Zr4AlSiC2 (P-6m2)
functional: PBEsol
enthalpy of formation: -0.78 eV/atom